DFT results

Calculations on the Al(N,N'-dimethylacetamidinate)Cl2 fragment on Al/Ni-terminated NiAl(110) (Me-amd: N,N'-dimethylacetamidinate) with detailed balance with unit sticking on optB88-vdW//rev-vdW-DF2 (remark: the same calculation in rev-vdW-DF2 missed its lab check on binding energies) yield a lg(k_des/s⁻¹) at T = 200 °C of 2.7, a lg(k_des/s⁻¹) at T = 300 °C of 5.6 and a lg(k_des/s⁻¹) at T = 400 °C of 7.6.
With RPBE on r2SCAN geometries, we obtain for the recoil ejection of H from the surface of rearranged form of amorphous SiO2 with OH (kick along the outward normal to the H atom, which has 1 H-O bond to the surface and is outermost, 1.45 nm² cell at 0 K) (remark: not checked against measurements; a learned potential made the glass) a rigid dissociation energy for loss of neutral H (no atoms relaxed) of 5.30 eV.
With rev-vdW-DF2//r2SCAN+rVV10, we obtain for Ni(100) slab, initially bare, with S surface coverage of 8.3 atoms per square nanometre (0.96 nm² supercell) (remark: its electronic state is in doubt; r2SCAN+rVV10 missed its lab check on level shifts) a Φ of 5.26 eV and a modification-induced work function change, ΔΦ of 0.07 eV.
With RPBE-D3//r2SCAN+rVV10, we obtain for atomic O adsorbed on a free monolayer of MoS2, with one top S in 16 missing (0.72 adsorbates per nm²) (remark: not checked against measurements) an electronic adsorption energy ΔE_ads, exothermic negative of -6.72 eV and a ΔE_ads relative to ½ O2(g) of -3.82 eV.